When Cr2GaC (chromium gallium carbide) (R-3m) is calculated with LDA (remark: doubtful: it includes the strain energy of another functional's geometry), the formation enthalpy is -0.11 eV per atom.
When Ru3RhAl8 intermetallic (Immm) is calculated with SevenNet-l3i5 (machine-learned potential), the formation enthalpy is -0.75 eV per atom.
When ordered Ba0.5Ca0.5SrZnBi2 (Cm) is calculated with PBEsol+D3(BJ) (remark: doubtful: it includes the strain energy of another functional's geometry), the formation enthalpy is -0.66 eV per atom.
We ran r²SCAN on lanthanum yttrium antimonide (La2YSb2) (P4/mbm) (remark: doubtful: it includes the strain energy of another functional's geometry) and found that its formation enthalpy is -1.22 eV per atom.